First-principles data

[TASK] missing Si atom close to the SiO2/Si(111) heterointerface, 8.0 Å into the Si from interface 1, Si coordination 4 (remark: one site in one model; the same calculation in HSE06 missed its lab check): thermodynamic transition level ε(0/-2) relative to the Si valence band maximum = 0.75 eV
[TASK] a Si vacancy near the interface of HfO2/SiO2 on Si(110), 4.4 Å into the Si from interface 4, the lower (110) face of Si against SiO2, at a site bonded to 4 Si (remark: one site in one model; one charge is only metastable; a nearby site is lower; a lower state of another sort isn't counted; a broken-symmetry spin state; the same calculation in HSE06 missed its lab check): thermodynamic transition level ε(+1/0) relative to the Si valence band maximum = -0.15 eV